First-principles data

compound  system  functional  remark  thermodynamic threshold energy at 0 K [eV]
capture of a free electron by vapor-phase TeH(NiPr$_{2}$) with dissociation to TeH⁻ + NiPr$_{2}$  -  ωB97M-V//ωB97X-D3(BJ)  not checked against measurements  -0.39
gas-phase dissociative electron attachment e⁻ + MgCp(SiMe3) → MgCp + SiMe3⁻  -  ωB97M-V//ωB97X-D3(BJ)  not checked against measurements  1.67
gas-phase dissociative ionization e⁻ + Ti(NHtBu)(OMe)3 → Ti(NHtBu)(OMe)2⁺ + OCH3 + 2 e⁻  -  ωB97M-V//ωB97X-D3(BJ)  not checked against measurements  10.27
the gas-phase dissociative ionization e⁻ + TeH(NHtBu) → Te(NHtBu)⁺ + H + 2 e⁻  -  r2SCAN-D4//ωB97X-D3(BJ)  not checked against measurements; a ground state's spin is unsure  9.87
capture of a free electron by vapor-phase BCl$_{2}$(NiPr$_{2}$) with dissociation to BCl$_{2}$⁻ + NiPr$_{2}$  -  r2SCAN-D4//ωB97X-D3(BJ)  not checked against measurements  3.70
gas-phase dissociative electron attachment e⁻ + Hf(NiPr2)(OMe)3 → Hf(OMe)3⁻ + NiPr2  -  B2GP-PLYP-D3(BJ)//ωB97X-D3(BJ)  not checked against measurements  3.72
gas-phase dissociative ionization e⁻ + NbCl$_{5}$(thf) → NbCl$_{4}$(thf)⁺ + Cl + 2 e⁻  thf: tetrahydrofuran  ωB97M-V//ωB97X-D3(BJ)  not checked against measurements  10.00
the gas-phase dissociative electron attachment e⁻ + La(NH2)(NEtMe)2 → La(NEtMe)2⁻ + NH2  -  r2SCAN-D4//ωB97X-D3(BJ)  not checked against measurements  3.36